First-principles data

## Sc₂GeTe₄ in C2/m
r²SCAN+rVV10 results
first-step mass loss due to Te release: 19.0 %